LDA run on Sr2ZnO3 (Immm) finished: effective mass of electrons = 0.58 m₀
PBEsol+D3 run on ordered Rb1.5K0.5Te (P-4m2) finished: effective mass of electrons = 0.28 m₀
r2SCAN+D3(BJ)-ATM run on Li6TePo2 (Immm) (remark: doubtful) finished: effective mass of electrons = 0.35 m₀
r2SCAN run on Pb3SiO6 (R-3) finished: effective mass of electrons = 3.77 m₀
mBEEF run on CdSnSSe (P-6m2) (remark: doubtful: the gap is so narrow that the bands may be inverted) finished: effective mass of electrons = 0.11 m₀
r2SCAN+rVV10 run on Ca3MgPBiI2 (Pm) finished: effective mass of electrons = 0.42 m₀
SCAN+rVV10 run on Mg2Cd3Se2S3 (Cm) finished: effective mass of electrons = 0.19 m₀
AM05 run on SrCa4CdS6 (C2/m) finished: effective mass of electrons = 0.35 m₀
MVS run on Sr5MgSe4S2 (C2/m) (remark: doubtful) finished: effective mass of electrons = 0.41 m₀
HISS+SOC run on BaLaF5 (C2/c) finished: effective mass of electrons = 0.79 m₀
PBEsol run on K2TeO4 (I4/mmm) finished: effective mass of electrons = 0.64 m₀
PBEsol run on Mg4SSeTe2 (R3m) finished: effective mass of electrons = 0.20 m₀